Simulation summary

thermal ALD of MoSi2 on Si-terminated hexagonal MoSi2(10-11) from Mo(PF3)6, then SiH4, doses: 10 Pa for 2 s then 100 Pa for 10 s, with 5 s purges by a mean-field microkinetic model on rev-vdW-DF2 (worse than guessing on published processes) (remark: this model missed its lab check; no growth of MoSi2; that may be false, as this functional puts deposition too far uphill) → net Mo growth per cycle (100 °C) 0.00 atoms/nm², net Si growth per cycle (100 °C) 0.00 atoms/nm², net Mo growth per cycle (200 °C) 0.00 atoms/nm², net Si growth per cycle (200 °C) 0.00 atoms/nm², net Mo growth per cycle (300 °C) 0.00 atoms/nm², net Si growth per cycle (300 °C) 0.00 atoms/nm²